compound, space group, case, method, remark, result
zirconium diboride (ZrB2), "P6/mmm, hexagonal", interstitial zinc diffusion, r²SCAN, -, Bader atomic charge of zinc in the transition-state configuration -0.09 e; magnetic moment of Zn at the transition state 0 Bohr magnetons; relaxation volume at the saddle point 19.1 Å³; nearest zinc-boron distance at the transition state 1.98 Å; nearest zinc-zirconium distance at the transition state 2.20 Å
hafnium carbide (HfC), "Fm-3m, cubic", "vacancy-mediated silver diffusion, substitutional on the Hf site, paired with V_Hf", r²SCAN, not checked against measurements, binding energy of the solute–vacancy pair (positive values mean binding) 2.90 eV
single Ag interstitial in borosilicate glass containing four B per 15 Si atoms, -, "charge -1, Fermi level at the gap centre, ⟨lowest-energy site⟩ averaged over the simulation cells", r²SCAN, not checked against measurements; the glass is a bond-switching model, solution energy relative to bulk Ag 4.41 eV; E_sol vs. isolated Ag atom 1.53 eV
gas-phase ion-pair formation e⁻ + Cu(nacnac)(N2) → Cu(N2)⁻ + nacnac⁺ (rearranged) + e⁻, -, "nacnac: N,N'-dimethyl-2,4-pentanediiminato", PBE0-D3(BJ)//ωB97X-D3(BJ), not checked against measurements, 0 K thermochemical threshold energy 7.24 eV
a-InGaZnO4 (6.9 OH/nm²), -, "band of the bend of OH bonded to Ga and In (the 2nd highest in wavenumber of 4 such; one mode per cell) at the reacting site before the step O-H* + O-WF5* → (O)2WF4* + HF (earlier: WF6 binds at O-H and loses F as HF), lateral cell size 1.2 nm²", r2SCAN+rVV10, "not checked against measurements; one small patch, and a learned potential made the glass", "integrated IR absorption intensity per cell, polarised along the surface normal 1.8 km/mol"
gas-phase ligand-exchange reaction TaH2Br3 + BH3 → TaH3Br2 + BH2Br, -, -, ωB97X-D3(BJ), -, Ta–H internuclear separation for the new bond in the first-listed product 1.74 Å; BO_Mayer(Ta–H) of the new bond in product 1 0.97; first product's Hirshfeld charge on tantalum 0.46 e; length of the newly formed B–Br bond in the second product 1.89 Å; B–Br Mayer bond order in the second product (new bond) 1.34; partial atomic charge of boron in the second product (Hirshfeld method) 0.15 e
4H-silicon carbide, "P6_3mc, hexagonal", "carbon-on-silicon antisite complexed with a phosphorus-for-silicon substitution, polytype: 4H, charge: 0, electron spin: 1/2, sites: quasi-cubic Si + quasi-cubic Si, symmetry: ~C1", HSE06, this charge is never the stable one, total spin population on the C atoms 0.74 electrons; total spin population on the P atoms 0.00 electrons; total spin population on the Si atoms 0.25 electrons
"the aqueous conversion of [Hf(C6H5O)(OH)(H2O)6]²⁺ (dodecahedral, singlet, ligand bound by 1 phenolic O) to [Hf(C6H5O)(OH)(H2O)5]²⁺ (pentagonal bipyramidal, singlet, ligand bound by 1 phenolic O)", -, "balanced by liquid water; ligand, in any protonation state: phenolate", LC-ωPBE-D3(BJ)/SMD//B3LYP-D4 with no outer waters, not checked against measurements, standard free energy change ΔG° at 25 °C 3.3 kJ mol⁻¹
In2O3 in the amorphous state, -, "O atom (bonded to 3 In; 3.62 Å from the defect) at an O vacancy with one H 3.8 Å away (charge -1; as H on metal; the missing O was bonded to 3 In; the metals nearest to the vacant site are In at 1.8 Å, In at 1.9 Å, In at 2.2 Å, In at 3.5 Å and In at 3.5 Å)", r²SCAN, "not checked against measurements; a learned potential made the glass; it may ionize in a larger cell; metals trap two of the electrons, and in HSE06 such forms are almost never as stable as charge +1; without the cell's charged background, about 0.2 eV higher per unit of positive charge; with the core hole its sign may differ", "initial-state O 1s binding energy relative to the average for oxygen in the defect-free film -0.07 eV; initial-state contribution to the O 1s binding energy shift, referenced to the same atom with no defect present 0.01 eV"
anatase (titanium dioxide), -, "chromium-for-titanium substitution, charge 0, spin 1, about C2v symmetry, nucleus: Cr with 6 O at 1.77 to 2.06 Å, part of the defect and with the most spin", r2SCAN on HSE06 geometries, not checked against measurements, nuclear quadrupole coupling e²qQ/h of ⁵³Cr 23.3 MHz
ordered Mg0.5Zn0.5Se, "P-4m2, tetragonal", "arsenic-for-selenium substitution, chemically ordered alloy", HSE06, -, As–Zn nearest-neighbour bond length for charge 0 2.42 Å; off-centre displacement of the As atom at charge 0 0.14 Å
O_i near the interfaces of Hf0.5Zr0.5O2 with a SiO2 interlayer on Si(001), -, "1.9 Å into the amorphous Hf0.5Zr0.5O2 from interface 2, the first interface of SiO2 with Hf0.5Zr0.5O2, bonded to 2 Hf + 1 O at charge 0, bonded to 2 Hf + 1 Zr at charge -2, Fermi level at the VBM of Si, against O2 molecules", HISS, one site in one model; not checked against measurements, formation energy of the 0 charge state 0.27 eV; formation energy of the -2 charge state -2.11 eV
OH-terminated amorphous SiO2 (4.1 OH nm⁻²), -, "etch step (*O)3SiF + HCl(g) + NH3(g) → (*O)2SiClF + *OH + NH3(g) (HCl breaking the Si-O back bond, with NH3 as the proton's relay), at the Si atom initially bonded to one F (1.58 Å) and three O (1.60, 1.61, 1.63 Å), 1.63 Å bond cleaved, 1.45 nm² surface cell", HSE06-D3(BJ)//r2SCAN+rVV10 with a ωB97M-V cluster correction, "not checked against measurements; a proton is already shared or passed in the adsorbed state; one patch of a glass that a learned potential made; one site of one small amorphous model; the reference surface relaxed to a lower form; the surface is metastable, as it has a lower form", total adsorption energy of the two co-adsorbed reactants (negative for exothermic adsorption) -1.55 eV
"fluorine incorporated in place of oxygen in an amorphous oxide of In, Ga and Zn in the atomic ratio 1:3:2", -, "O site, first coordination shell in the undefected structure: 3 Ga at 1.85, 1.87, 1.89 Å", HISS, a learned potential made the glass; not checked against measurements; one site in one model, "reaction energy for filling the oxygen vacancy with ½F2 (charge state 0 → +1, Fermi level at the CBM, negative if favorable) -3.73 eV; reaction energy for filling the oxygen vacancy with ½F2 (charge state +2 → +1, Fermi level at the CBM, negative if favorable) -4.00 eV"
wurtzite AlN, P63mc, "Sc on Al's site next to interstitial N, charge -3, Cs symmetry, local vibrational mode: the 3rd highest of 3, mostly of atoms other than the defect's N", HSE06 at r2SCAN's lattice, -, "ω_harm (72-site cell, 1 k-point) 1042 cm-1"
reactant complex of the gas-phase ligand exchange PtH2(CH3)Cp + BH3 → PtH3Cp + BH2CH3, -, multiplicity: singlet, r2SCAN-D4//ωB97X-D3(BJ), not checked against measurements, ΔH(298 K) relative to separated reactants -51.4 kJ mol⁻¹
hydrolysis of the Si-Si bond in Si(SiH3)(OH)2-SiH3 (a cluster model of silicon) in aqueous solution, -, "6 additional explicit water molecules, pure water, associative mechanism", LC-ωPBE-D3(BJ)/SMD//B3LYP-D4, this method missed its lab check; the change with temperature is unreliable, "log₁₀(k_TST/s⁻¹) per bond (pure H₂O, 80 °C) -2.4; log₁₀(k_TST/s⁻¹) per bond (pure H₂O, 160 °C) -1.4"
dissociation of adsorbed CpH into adsorbed Cp and H on Cu(111), -, -, RPBE//rev-vdW-DF2, -, transition-state energy relative to the gas-phase reactant 1.40 eV
GaN(0001) surface with 75% of the surface Ga sites terminated by OH and 25% by H2O, -, "band of the torsion of OH bonded to Ga (mixed with the Ga-O stretch of OH2 bonded to Ga; the 3rd highest in wavenumber of 4 such; one mode per cell), lateral cell size 1.0 nm²", rev-vdW-DF2, the slab has an unscreened polarization field, vibrational frequency in the harmonic approximation 445 cm-1
the reaction ScCp2Cl* → ScCpCl* + (Cp)* on Al/Sc-terminated Al3Sc(111) precovered with 6.9 CH3 per nm², -, 2.03 nm² cell, RPBE//rev-vdW-DF2, "the barrier may be far too high, as the path may not begin at the reactant's lowest pose; DFT didn't follow the whole path; the reactant is unbound in this method, so this means little", "forward barrier Ea,fwd, referenced to the adsorbed reactant 2.78 eV"
the transition state of the gas-phase addition WO2Cl2 + HCOOH → WO(HCOO)(OH)Cl2, -, "singlet path, step 2 of 2", ωB97X-D3(BJ), -, length of the H–O bond that is cleaved in the reaction 1.86 Å; Mayer bond index of the H-O bond that the reaction cleaves 0.07; distance between the W and O atoms that become bonded in the reaction 2.00 Å; MBO of the W–O bond that forms in the reaction 0.80; distance between the H and O atoms that become bonded in the reaction 0.98 Å; MBO of the H–O bond that forms in the reaction 0.88
polar orthorhombic (Pca21) ZrO2, -, "(011) film at -1% biaxial strain, lowest unconstrained path found for polarization reversal in 32 formula units", HSE06 on r2SCAN+rVV10 geometries, -, calculated Eg (at the transition state) 5.61 eV
hydroxyl-covered β-Ga2O3(010) slab with 5.8 terminal and 5.8 bridging OH per nm² of surface, -, "C atom (in C4H10Ga; bonded to 2 H, C and Ga; C-C 1.54 Å, C-Ga 1.97 Å) of the adsorbed product of the step O-H* + GaEt3 → O-GaEt2* + C2H6, at a coverage of 0.73/nm²", HSE06 ΔSCF on r2SCAN+rVV10 geometries, "its lab check passed, but had no case like this; the product may have lower forms", "C 1s core ionization energy (relative to the vacuum level of the surface with no adsorbate, calibrated using one experimental peak) 288.53 eV"
reaction Cu(acac)* + H* → Cu* + Hacac* on Al/Cu-terminated θ-CuAl2(101), -, "Hacac: acetylacetone (enol), acac: acetylacetonate", harmonic transition-state theory on rev-vdW-DF2, "this method missed its lab check on barriers; the surface itself rearranges; a lower path, on which other bonds change too, may exist; an earlier saddle may be higher", "common logarithm of the rate constant of the forward reaction in s⁻¹ per site, at 200 °C and unit coverages -4.3; common logarithm of the rate constant of the forward reaction in s⁻¹ per site, at 300 °C and unit coverages -1.3; common logarithm of the rate constant of the forward reaction in s⁻¹ per site, at 400 °C and unit coverages 0.8; log₁₀(k_−1/s⁻¹), reverse step, per site with θ = 1 for each reacting adsorbate, T = 300 °C 6.9"